compound	symmetry	theory	remark	Y4S3O4–Lu4S3O4 mixing energy (Amm2 endmembers as reference) [meV/atom]
Lu3 O4 S3 Y1	Amm2	TM	doubtful: it includes the strain energy of another functional's geometry	4.801
Lu2 O4 S3 Y2	Amm2	SCAN	doubtful: it includes the strain energy of another functional's geometry	-2.992